[MACE-MPA-0 (machine-learned potential)] CsRbLaRuO6 in F-43m: bulk modulus = 94 GPa
[vdW-DF2] PbO in Fm-3m: bulk modulus = 81 GPa [experimental value: PbO (phase not stated): bulk modulus 23.1 GPa]
[GFN1-xTB (tight binding)] Cu8Ga in I4/mmm: bulk modulus = 61 GPa
[PET-OMAD-S (machine-learned potential)] cubic Cu3Ti in #225: bulk modulus = 148 GPa
[DFT (r2SCAN)] tetragonal GaMoZr4 in #124: bulk modulus = 118 GPa
[DFT (PBEsol)] monoclinic InMnY in #12: bulk modulus = 85 GPa
[LDA+SOC] tetragonal LaKI4 in #123: bulk modulus = 24 GPa
[HISS] VC in P-6m2: bulk modulus = 310 GPa
[MACE-MPA-0 (machine-learned potential)] hexagonal Sn2InPd3 in #191, on the lattice of Ni3InSn2: bulk modulus = 248 GPa
[PET-MAD-S 1.6 (machine-learned potential)] tetragonal NbSi5C6 in #115: bulk modulus = 195 GPa
[DFT (PBEsol)] Sc3Ag2Cu in P-3m1: bulk modulus = 94 GPa
[DFT (PBEsol)] cubic Fe4MnV in #216, on the lattice of VMoFe4 (remark: doubtful): bulk modulus = 176 GPa
[DFT (r2SCAN)] tetragonal TlGaFe6 in #123: bulk modulus = 137 GPa
[DFT (LDA)] tetragonal CoRh2Si in #139: bulk modulus = 266 GPa
[DFT (PBEsol)] rhombohedral Zn3La4 in #148: bulk modulus = 46 GPa
[SevenNet-l3i5 (machine-learned potential)] hexagonal V2ScB6 in #191: bulk modulus = 256 GPa
[PET-OMat-S (machine-learned potential)] tetragonal AlSc6N7 in #139: bulk modulus = 196 GPa
[MACE-MPA-0 (machine-learned potential)] monoclinic MnZr2Si2 in #12: bulk modulus = 131 GPa
[DFT (r2SCAN)] tetragonal AlSc2YC in #123: bulk modulus = 97 GPa
[PET-OMat-S (machine-learned potential)] FePdNi in Ama2: bulk modulus = 159 GPa
[hybrid DFT (HSE06)] tetragonal BiBa2H in #129: bulk modulus = 30 GPa
[DFT (r2SCAN)] rhombohedral OsRbF6 in #166: bulk modulus = 21 GPa
[MACE-MPA-0 (machine-learned potential)] tetragonal PtCo4Ir2GeSi4 in #107: bulk modulus = 216 GPa
[DFT (r2SCAN)] tetragonal AlO in #92, on the lattice of GaO: bulk modulus = 83 GPa
[SevenNet-0 (machine-learned potential)] orthorhombic Ni4HfScSi2 in #38: bulk modulus = 151 GPa
[PET-MAD-S 1.6 (machine-learned potential)] monoclinic ordered BeGeP1.5As0.5 in #5: bulk modulus = 79 GPa
[MACE-MPA-0 (machine-learned potential)] cubic ordered Ge0.875Si0.125 in #215: bulk modulus = 75 GPa
[DFT (PBEsol)] tetragonal Sr2SiPtO6 in #87: bulk modulus = 190 GPa
[PET-OMAD-S+D3(BJ) (machine-learned potential)] orthorhombic SnCu2S2Se in #36: bulk modulus = 78 GPa
[DFT (PBEsol)] tetragonal CuCaAsF in #129: bulk modulus = 74 GPa
[SevenNet-l3i5 (machine-learned potential)] hexagonal NiTa6As2 in #189: bulk modulus = 198 GPa
[PET-OMAD-S (machine-learned potential)] tetragonal AlCu3Pt4 in #139: bulk modulus = 199 GPa